Computed values

Calculations on Mo4S3Se3Te2 (space group P3m1, trigonal) with PBE+D3(BJ) yield an atomic volume of 19.7 Å³/atom.

With GGA-PBE, we obtain for Ti5NbC3N3 (space group P3m1, trigonal) (-3% [1-100] uniaxial strain, lateral dimensions fixed) a mean nearest-neighbour (NN) spacing of 2.107 Å, a shortest Ti nearest-neighbour distance of 2.089 Å and a longest Ti–X distance (X = first-shell neighbor) of 2.158 Å.